Within r²SCAN, SrGeF6 (Fm-3m) (-1.2% biaxial strain in the (111) plane) is found to have an E_strain of 0.574 meV atom⁻¹ and an avg. in-plane stress (+ = tension) of -0.409 GPa.

Within BEEF-vdW, CsCaP (No. 129) ((001) in-plane biaxial strain of +0.5%) is found to have an E_strain of 0.204 meV atom⁻¹ and an avg. in-plane stress (+ = tension) of 0.205 GPa.

Within PET-MAD-S 1.6 (machine-learned potential), orthorhombic cesium lead bromide (uniaxially strained by -1.6% along [010]) is found to have an E_strain of 0.601 meV atom⁻¹ and a longitudinal stress in uniaxial tension (+) or compression (−) of -0.308 GPa.

Within r2SCAN+D3(BJ)-ATM, In3GaAl2N6 (No. 156) ((0001) in-plane biaxial strain of +1.2%) is found to have an E_strain of 3.710 meV atom⁻¹ and an avg. in-plane stress (+ = tension) of 3.740 GPa.